AlLa<sub>3</sub>Se<sub>6</sub> [No. 36] by r²SCAN+rVV10 -> elastic shear modulus 21.7 GPa, tensile modulus 57.4 GPa, transverse contraction ratio 0.32, density 5.22 g/cc, bulk modulus −V(∂P/∂V) 53.5 GPa, universal anisotropy factor A<sub>U</sub> 0.23
La5Ni6In11 [Cmmm] by r²SCAN -> elastic shear modulus 41.1 GPa, tensile modulus 105 GPa, transverse contraction ratio 0.28, density 7.94 g/cc, bulk modulus −V(∂P/∂V) 79.6 GPa, universal anisotropy factor A<sub>U</sub> 0.03
orthorhombic GeMgN<sub>2</sub> by r²SCAN -> elastic shear modulus 91.9 GPa, tensile modulus 232 GPa, transverse contraction ratio 0.26, density 4.42 g/cc, bulk modulus −V(∂P/∂V) 162 GPa, universal anisotropy factor A<sub>U</sub> 0.13 [experiment: density = 4.41 g/cm³ (X-ray density, X-ray powder diffraction)]
Ru<sub>4</sub>ScV<sub>3</sub> [No. 123] by r²SCAN -> elastic shear modulus 88.4 GPa, tensile modulus 233 GPa, transverse contraction ratio 0.32, density 8.90 g/cc, bulk modulus −V(∂P/∂V) 211 GPa, universal anisotropy factor A<sub>U</sub> 0.16
As<sub>2</sub>GaNi<sub>8</sub> [No. 71] by r²SCAN -> elastic shear modulus 68.4 GPa, tensile modulus 183 GPa, transverse contraction ratio 0.34, density 8.94 g/cc, bulk modulus −V(∂P/∂V) 190 GPa, universal anisotropy factor A<sub>U</sub> 0.61
HfPd<sub>4</sub>Sb<sub>4</sub>Ti<sub>2</sub> [No. 121] by r²SCAN -> elastic shear modulus 41.7 GPa, tensile modulus 112 GPa, transverse contraction ratio 0.34, density 8.27 g/cc, bulk modulus −V(∂P/∂V) 116 GPa, universal anisotropy factor A<sub>U</sub> 0.42
NbO<sub>6</sub>SbSr [No. 163] by r²SCAN -> elastic shear modulus 44.1 GPa, tensile modulus 115 GPa, transverse contraction ratio 0.31, density 5.06 g/cc, bulk modulus −V(∂P/∂V) 86.1 GPa, universal anisotropy factor A<sub>U</sub> 1.3
Ti4Fe2O [Fd-3m] by r²SCAN -> elastic shear modulus 106 GPa, tensile modulus 261 GPa, transverse contraction ratio 0.23, density 5.85 g/cc, bulk modulus −V(∂P/∂V) 159 GPa, universal anisotropy factor A<sub>U</sub> 0.02
IrPd<sub>2</sub>Sc<sub>3</sub>Sn<sub>3</sub> [No. 189] by r²SCAN -> elastic shear modulus 51.0 GPa, tensile modulus 134 GPa, transverse contraction ratio 0.31, density 8.56 g/cc, bulk modulus −V(∂P/∂V) 117 GPa, universal anisotropy factor A<sub>U</sub> 0.56
HfTa2C3 [Immm] by r²SCAN -> elastic shear modulus 224 GPa, tensile modulus 542 GPa, transverse contraction ratio 0.21, density 13.9 g/cc, bulk modulus −V(∂P/∂V) 309 GPa, universal anisotropy factor A<sub>U</sub> 0.14
MgPt2Zn2Ga2 [R-3m] by r²SCAN -> elastic shear modulus 40.6 GPa, tensile modulus 110 GPa, transverse contraction ratio 0.35, density 10.2 g/cc, bulk modulus −V(∂P/∂V) 123 GPa, universal anisotropy factor A<sub>U</sub> 1.7
B<sub>2</sub>Cs<sub>2</sub>Ga<sub>2</sub>O<sub>7</sub> [No. 14] by r²SCAN -> elastic shear modulus 17.1 GPa, tensile modulus 44.3 GPa, transverse contraction ratio 0.29, density 4.22 g/cc, bulk modulus −V(∂P/∂V) 34.3 GPa, universal anisotropy factor A<sub>U</sub> 0.90